When MgNbPt₂ [P4/mmm, No. 123] is calculated with PBEsol+DMFT, the largest lasting magnetic moment of any d shell in the paramagnetic regime is 0.107 Bohr magnetons, the max. d-shell μ_inst is 1.731 Bohr magnetons and the quasiparticle mass renormalization is 1.075.

We ran PBEsol+DMFT on Co₄Ga [I4/m, No. 87] (-2.4% (001) biaxial strain) and found that its largest lasting magnetic moment of any d shell in the paramagnetic regime is 0.549 Bohr magnetons, its max. d-shell μ_inst is 1.520 Bohr magnetons and its quasiparticle mass renormalization is 1.924.